Computed values

With optB88-vdW//rev-vdW-DF2, we obtain for the reaction Ru(C6H6)* + O* → Ru(cyclo[CCHCHCHCHCH])* + OH* on Ru(10-11) (remark: this method puts whole depositions too far uphill) a reaction energy for separately adsorbed reactants and products of 0.24 eV.

Calculations on RuCpEt(CO)2 adsorbed on bare Co(0001) (coverage 0.68 per nm², intact) with r²SCAN+rVV10 (remark: the program warned about an electronic state) yield a substrate deformation energy E_def,sub of 0.25 eV, a distortion energy of the adsorbate, E_dist,ads of 2.47 eV, an interaction energy of the strained adsorbate and surface in the distortion/interaction analysis of -5.03 eV and a nonlocal dispersion contribution to the adsorption energy of -1.00 eV.

With r²SCAN+rVV10, we obtain for the band of the rock of CH3 bonded to C (mixed with the rock of CH3 bonded to N; the highest in wavenumber of 3 such; 3 modes per cell) at the reacting site before the step O-H* + O-Hf(NEtMe)3* → (O)2Hf(NEtMe)2* + HNEtMe (earlier: Hf(NEtMe)4 binds at O-H and loses NEtMe as HNEtMe) on amorphous SiO2 with a surface OH density of 4.1 nm⁻² (1.5 nm² cell) (remark: such values missed their lab check in r2SCAN+rVV10; one small patch, and a learned potential made the glass) an intensity-weighted centroid of the harmonic frequencies of 1078 cm⁻¹.

With ωB97X-D3(BJ), we obtain for the transition state for the gas-phase ligand-exchange reaction MoOF4 + AlH3 → MoH(O)F3 + AlH2F (singlet path, step 2 of 2) a modulus of the imaginary frequency ω‡ of 187 cm⁻¹, a Mo–Al bond length (additional bond between the reactants) of 3.06 angstrom, a MBO of the extra Mo–Al bond between the two reactants of 0.12 and an overall charge on the first reactant's atoms by Hirshfeld (stockholder) partitioning of -0.10 e.

Calculations on an O vacancy with added 2 H near the interface of amorphous Al2O3 on amorphous InGaZnO4 (1.6 Å into the amorphous InGaZnO4 from interface 2) with DFT-r2SCAN (remark: one site in one model; one charge is only metastable; the glass itself may hold the carrier; the passivant doesn't stay bonded at the defect; a nearby site is lower; a lower state of another sort isn't counted; includes a wider rearrangement of the stack; an unsure charge correction; the same calculation in HSE06 missed its lab check) yield a thermodynamic charge-state transition energy (+4/+2) measured from the valence band top of amorphous InGaZnO4 of 1.58 eV.

With LAK, we obtain for N on O's site in a stack of orthorhombic Hf0.5Zr0.5O2 between W(001) electrodes with 6.0 more O per nm² (1.3 Å from the electrode's outer plane at interface 2, at a site bonded to 1 Hf + 2 W, 7.5×10¹³ per cm²) (remark: one site in one model; not checked against measurements) a defect formation energy at the electrode Fermi level, referenced to N2 and O2 molecules of 2.95 eV.

With detailed balance with unit sticking on optB88-vdW//rev-vdW-DF2, we obtain for SiCl2F2 adsorbed on Ru/Si-terminated CsCl-type RuSi(110) (remark: the same calculation in rev-vdW-DF2 missed its lab check on binding energies) a log10 of the desorption rate constant in s⁻¹ at 200 °C of 12.1, a log10 of the desorption rate constant in s⁻¹ at 300 °C of 12.7 and a log10 of the desorption rate constant in s⁻¹ at 400 °C of 13.1.

Calculations on rutile-structured TiO2 with Lu-for-Ti and F-for-O substitutions (1 and 1, respectively, per 8-f.u. supercell) (lowest arrangement found, stress-free, space group Imm2, the ideal rutile cell's axes a ≤ b) with DFT-PBEsol (remark: not checked against measurements; undoped rutile TiO2 comes out much too soft; includes local shifts around the defects) yield an average a-axis polar displacement of titanium atoms of 0.028 angstrom, a mean polar displacement Δ_Ti along b of 0.028 angstrom, an average polar shift of Ti in the c direction of 0.000 angstrom and a polarization P from ionic displacements and formal charges of 5.6 μC/cm².

With r²SCAN+rVV10, we obtain for a surface O atom (bonded to 2 H and Hf; donating an H bond to O; 0.2 Å above the adsorbate-free surface's top heavy atom) beside intact adsorbed W(CO)6 on hydroxylated (-111) face of monoclinic-phase HfO2 bearing 2.3 terminal and 2.3 bridging OH groups per square nanometer (coverage 0.76 per nm²) (remark: a bond of the surface opens) an internuclear distance of the oxygen-hydrogen bond of 0.97 angstrom, an internuclear distance of the oxygen-hafnium bond of 2.26 angstrom and a H···acceptor distance of the hydrogen bond donated to O of 2.07 angstrom.

Calculations on one impact of a neutral 6.8 eV Xe atom on bare Pt(111) (incident at 45° from the normal, on a line that passes 1.30 Å from Pt at the top and 0.93 Å from Pt at the top, slab at 0 K, at the moment of the greatest force on the projectile) with RPBE on r²SCAN geometries (remark: not checked against measurements; one trajectory, not a mean) yield a potential energy V (zero for the slab at rest with the projectile far away) of 3.72 eV.

Calculations on L12 TiRh3 with r²SCAN + Boltzmann transport with electron-phonon scattering (remark: this method missed its lab check) yield a resistivity due to electron-phonon scattering at 295 K of 11.9 uOhm cm and an electron mean free path λ at 295 K, from the ρλ product and the phonon-limited resistivity of 5.95 nm.

With DFT-r2SCAN, we obtain for an In atom (bonded to 6 O; 3.60 Å from the defect) at an O vacancy (charge +2; the missing O was bonded to 2 In and 2 Zn; nearest metals Zn at 2.2 Å, In at 2.4 Å, In at 2.5 Å, Zn at 2.7 Å and Ga at 3.4 Å) in amorphous indium gallium zinc oxide with an atomic ratio of In:Ga:Zn = 3:1:1 (remark: not checked against measurements; a learned potential made the glass; without the cell's charged background, about 0.2 eV higher per unit of positive charge; with the core hole its sign may differ) an initial-state In 1s binding energy relative to the average for indium in the defect-free film of 0.04 eV and an In 1s binding energy shift in the initial-state approximation, relative to the same atom without the defect of 0.45 eV.

Calculations on a Ga atom (bonded to 4 O; 3.67 Å from the defect) at an O vacancy holding one H (charge +1; as H on metal; the missing O was bonded to 3 In and 1 Zn; nearest metals In at 1.8 Å, In at 2.5 Å, In at 2.8 Å, In at 2.9 Å and Zn at 3.0 Å) in a-InGaZnO4 at a low density of 5.53 g/cm³ with HSE06 on r²SCAN geometries (remark: such values missed their lab check; a learned potential made the glass) yield a gallium-71 quadrupolar coupling C_Q of -14.9 MHz.

With r²SCAN-D4//ωB97X-D3(BJ), we obtain for the gas-phase dissociative ionization e⁻ + NiOI → NiO + I⁺ + 2 e⁻ (remark: not checked against measurements; includes a large, rough spin-orbit shift) a thermochemical threshold at 0 K of 12.95 eV.

With DFT-r2SCAN, we obtain for the Σ7 (321)[-111] symmetric tilt grain boundary in fcc Al (pulled along its normal at 0 K with the lateral lattice held, 52-site bicrystal 4.9 Å across at its narrowest with boundaries 14 Å apart, 450 eV cutoff) (remark: not checked against measurements; usually a few % past an instability) a theoretical strength σth (maximum normal stress in tension) of 9.4 GPa.

Calculations on the band of the wag of NH2 bonded to Mo and Si (mixed with the twist of NH2 bonded to Mo and Si; one mode per cell) at the reacting site after the step Mo(CO)6 → Mo(CO)5* + CO on β-Si3N4(0001) with 6.0 NH2 and 6.0 NH per nm² (1.5 nm² cell) with r²SCAN+rVV10 (remark: the product may have lower forms) yield a proportion of the band due to the named motion of 57 %.